Simulation summary

La2YO3 (P-3m1)
functional: HSE06
remark: without LO-TO splitting
top optical phonon: 387 cm-1

Al2AsInP2 (No. 44)
functional: PBEsol
transverse speed of sound in a polycrystal: 3.219 km/s
elastic Debye temperature: 377.0 K

ordered SrS0.8Se0.2 (No. 12)
functional: r²SCAN
mean electronic relative permittivity: 4.360
long-wavelength refractive index (mean over directions): 2.088

GeSe6SiZn2 (No. 146), [0001] axis strained uniaxially by +1.5%
functional: HSE06+D3(BJ)
remark: without LO-TO splitting
top optical phonon: 383 cm-1

Pt4AlGa3 (Im-3m)
functional: r²SCAN
density of states within about 0.4 eV of the Fermi level: 0.378 states/eV per atom
highest zone-centre vibration of the computed cell: 230.3 cm⁻¹

GaAl2As2Sb (Cm)
functional: PET-OMat-S (machine-learned potential)
elastic Debye temperature: 322.2 K

Ba2OS3Ti (No. 71)
functional: r2SCAN+D3(BJ)
volume: 22.3 Å³/atom

thortveitite-type O7Si2Y2
functional: GW (G0W0 from PBE)
calculated band gap: 7.00 eV